{"compound": "initially clean Si(111)-(2×2) adatom–rest-atom surface after adsorption of 1.3 F atoms per nm²", "system": "1.53 nm² cell", "method": "r²SCAN+rVV10", "mean Bader charge before modification of surface Si bonded to 1 F of the added atoms [e]": 0.24, "mean net atomic charge (Bader) after modification, surface Si with 1 added F neighbors [e]": 0.91, "mean Si–Si back-bond length before modification, for back bonds that stay intact, surface Si bonded to 1 of the added F [Å]": 2.410, "final mean length of surviving Si–Si back bonds at surface Si coordinated by 1 added F [Å]": 2.428}
{"compound": "pristine hexagonal-phase La₂O₃(0001) slab after HCl adsorption at 7.5 per nm²", "system": "1.20 nm² cell", "method": "r²SCAN+rVV10", "remark": "a rebuilt layer, which a real surface needn't reach", "mean Bader charge of lifted surface O bonded to 1 H from the added atoms, before modification [e]": -1.38, "⟨q_Bader⟩ after modification, lifted surface O bonded to 1 added H [e]": -1.33, "average length on the unmodified surface of the back bonds to La that stay intact, for surface O later lifted and bonded to 1 added H [Å]": 2.347, "average length of the remaining back bonds to La on the modified surface, for lifted surface O binding 1 added H [Å]": 2.522}
{"compound": "rhodium (100) surface, bare before adsorption, with 20.9 × 10¹⁴ F atoms/cm² adsorbed", "system": "1.15 nm² cell", "method": "r²SCAN+rVV10", "remark": "a rebuilt layer, which a real surface needn't reach; its electronic state is in doubt; r2SCAN+rVV10's magnetism here may be an artefact", "mean Bader charge of lifted surface Rh bonded to 6 F from the added atoms, before modification [e]": -0.04, "⟨q_Bader⟩ after modification, lifted surface Rh bonded to 6 added F [e]": 1.79, "mean interatomic distance r(Rh–Rh) in the intact back bonds before the surface is modified, for a lifted surface Rh that goes on to bind 6 added F [Å]": 2.679, "average length of the intact Rh–Rh back bonds after surface modification, for a lifted surface Rh bonded to 6 added F [Å]": 3.301}
{"compound": "copper (100) surface, bare before adsorption, with 15.8 × 10¹⁴ S atoms/cm² adsorbed", "system": "1.01 nm² cell", "method": "r²SCAN+rVV10", "remark": "a rebuilt layer, which a real surface needn't reach", "mean Bader charge before modification of surface Cu bonded to 2 S of the added atoms [e]": 0.02, "mean net atomic charge (Bader) after modification, surface Cu with 2 added S neighbors [e]": 0.25, "mean Cu–Cu back-bond length before modification, for back bonds that stay intact, surface Cu bonded to 2 of the added S [Å]": 2.520, "final mean length of surviving Cu–Cu back bonds at surface Cu coordinated by 2 added S [Å]": 2.537}
{"compound": "H-terminated Ge(111) (one H per top Ge atom) with 4.8 HCl per nm² adsorbed", "system": "1.25 nm² cell", "method": "r²SCAN+rVV10", "remark": "a rebuilt layer, which a real surface needn't reach", "mean Bader charge before modification of surface Ge bonded to 1 H of the added atoms [e]": 0.13, "mean net atomic charge (Bader) after modification, surface Ge with 1 added H neighbors [e]": 0.46, "mean Ge–Ge back-bond length before modification, for back bonds that stay intact, surface Ge bonded to 1 of the added H [Å]": 2.446, "final mean length of surviving Ge–Ge back bonds at surface Ge coordinated by 1 added H [Å]": 2.434}
{"compound": "reconstructed clean β-Si₃N₄(0001) surface after adsorption of 12.0 Cl/nm²", "system": "1.50 nm² cell", "method": "r²SCAN+rVV10", "remark": "a rebuilt layer, which a real surface needn't reach", "mean Bader charge of lifted surface Si bonded to 2 Cl from the added atoms, before modification [e]": 3.14, "⟨q_Bader⟩ after modification, lifted surface Si bonded to 2 added Cl [e]": 3.12, "average length on the unmodified surface of the back bonds to N that stay intact, for surface Si later lifted and bonded to 2 added Cl [Å]": 1.814, "average length of the remaining back bonds to N on the modified surface, for lifted surface Si binding 2 added Cl [Å]": 1.728}
{"compound": "bare InP(110) following iodine adsorption, 4.1 × 10¹⁴ cm⁻² I added", "system": "1.47 nm² cell", "method": "r²SCAN+rVV10", "remark": "a rebuilt layer, which a real surface needn't reach", "mean Bader charge before modification of surface In bonded to 1 I of the added atoms [e]": 0.90, "mean net atomic charge (Bader) after modification, surface In with 1 added I neighbors [e]": 1.01, "mean d(In–P) of intact back bonds, pre-modification, surface In receiving 1 added I [Å]": 2.538, "post-modification average In–P back-bond distance (unbroken bonds) at surface In sites with 1 added I [Å]": 2.580}
{"compound": "gold (111) surface, bare before adsorption, with 20.6 × 10¹⁴ F atoms/cm² adsorbed", "system": "0.87 nm² cell", "method": "r²SCAN+rVV10", "remark": "a rebuilt layer, which a real surface needn't reach", "mean Bader charge before modification of surface Au bonded to 1 F of the added atoms [e]": -0.02, "mean net atomic charge (Bader) after modification, surface Au with 1 added F neighbors [e]": 0.28, "mean Au–Au back-bond length before modification, for back bonds that stay intact, surface Au bonded to 1 of the added F [Å]": 2.906, "final mean length of surviving Au–Au back bonds at surface Au coordinated by 1 added F [Å]": 2.884}
{"compound": "hydroxylated, reconstructed SrO-terminated (001) surface of tetragonal SrTiO₃, with OH bridging two Sr and lattice OH, after adsorbing 5.0 HF per nm²", "system": "1.21 nm² cell", "method": "r²SCAN+rVV10", "remark": "a rebuilt layer, which a real surface needn't reach", "mean Bader charge before modification of surface Ti bonded to 1 F of the added atoms [e]": 2.33, "mean net atomic charge (Bader) after modification, surface Ti with 1 added F neighbors [e]": 2.32, "mean d(Ti–O) of intact back bonds, pre-modification, surface Ti receiving 1 added F [Å]": 1.930, "post-modification average Ti–O back-bond distance (unbroken bonds) at surface Ti sites with 1 added F [Å]": 1.924}
{"compound": "(111)-oriented bixbyite-phase In₂O₃ with HCl adsorbed on its previously bare surface at an areal density of 10.1 nm⁻²", "system": "1.78 nm² cell", "method": "r²SCAN+rVV10", "remark": "a rebuilt layer, which a real surface needn't reach", "mean Bader charge of lifted surface In bonded to 4 Cl from the added atoms, before modification [e]": 1.90, "⟨q_Bader⟩ after modification, lifted surface In bonded to 4 added Cl [e]": 1.74, "average length on the unmodified surface of the back bonds to O that stay intact, for surface In later lifted and bonded to 4 added Cl [Å]": 2.230, "average length of the remaining back bonds to O on the modified surface, for lifted surface In binding 4 added Cl [Å]": 2.182}
{"compound": "initially adsorbate-free monoclinic ZrO₂(001) (restructured, HCl uptake of 11.2 molecules nm⁻²)", "system": "1.07 nm² cell", "method": "r²SCAN+rVV10", "remark": "a rebuilt layer, which a real surface needn't reach", "mean Bader charge of lifted surface Zr bonded to 5 Cl from the added atoms, before modification [e]": 2.61, "⟨q_Bader⟩ after modification, lifted surface Zr bonded to 5 added Cl [e]": 2.45, "average length on the unmodified surface of the back bonds to O that stay intact, for surface Zr later lifted and bonded to 5 added Cl [Å]": 1.935, "average length of the remaining back bonds to O on the modified surface, for lifted surface Zr binding 5 added Cl [Å]": 2.290}
{"compound": "initially pristine α-MoO₃(010) with HBr adsorbed at 7.0 nm⁻²", "system": "1.29 nm² cell", "method": "r²SCAN+rVV10", "remark": "a rebuilt layer, which a real surface needn't reach; the slab may be too thin", "mean Bader charge of lifted surface Mo bonded to 3 Br from the added atoms, before modification [e]": 2.80, "⟨q_Bader⟩ after modification, lifted surface Mo bonded to 3 added Br [e]": 2.39, "average length on the unmodified surface of the back bonds to O that stay intact, for surface Mo later lifted and bonded to 3 added Br [Å]": 2.180, "average length of the remaining back bonds to O on the modified surface, for lifted surface Mo binding 3 added Br [Å]": 1.708}